Calculated properties

formula, symmetry, case, method, remark, hole effective mass (harmonic mean over directions) [m_e]
CaSi₄O₄, #141, -, DFT-LDA, -, 0.887
sodium iron aluminum hydride NaFeAlH₆, #149, "(0001) plane strained biaxially by +1.5%, remaining dimensions unchanged", HSE, doubtful, 7.323